Calculated properties

AlN (aluminum nitride), vacancy–magnesium defect pair (V_{N}–Mg_{Al}), charge -1, spin 1/2, about Cs symmetry, nucleus: N with 4 Al at 1.88 to 1.90 Å, 1.9 Å from the atom with the most spin
functional: HSE06 hybrid DFT
principal ¹⁴N hyperfine value (smallest in size): 23.1 MHz
principal ¹⁴N hyperfine value (middle in size): 23.4 MHz
principal ¹⁴N hyperfine value (largest in size): 30.3 MHz
core-polarization part of the isotropic ¹⁴N hyperfine coupling: -1.78 MHz